First-principles data

Crystal	Symmetry	System	Functional	Remark	Electron affinity [eV]
(100)-oriented RbLiSe surface	No. 129	film thickness 16.0 Å	DFT-LDA	-	2.2
(100)-oriented Rb2MgCl2Br2 surface	No. 139	film thickness 12.5 Å	HSE06 hybrid DFT	-	1.6
TaO2I	Cmcm	sheet, 1 layer	rev-vdW-DF2	-	5.0
(100)-oriented KHg2AlS4 surface	No. 23	film thickness 12.8 Å	DFT-LDA	-	4.2
(010)-oriented NaBi2NbO6 surface	No. 14	film thickness 12.1 Å	r2SCAN meta-GGA	-	2.9
(001)-oriented FeVO4-IV surface	-	film thickness 4.8 Å	PBEsol+U	not the ground state	5.7
(010)-oriented BaTeI surface	No. 71	film thickness 13.0 Å	EV93	-	2.9
MgSbSe2I	C2/m	(010) surface, 4.0 Å film	r2SCAN meta-GGA	-	3.9
ordered GeS0.5Se0.5	No. 14	atomically thin sheet, 2-layer stack	TASK	-	3.0
(100)-oriented Fr5HF4 surface	No. 87	film thickness 9.7 Å	r2SCAN+D4+SOC	-	0.5
(001)-oriented anticotunnite Li2O surface	-	film thickness 8.7 Å	WC	-	1.1
(010)-oriented VO2 surface	No. 63	film thickness 10.4 Å	HSE06 hybrid DFT	-	3.2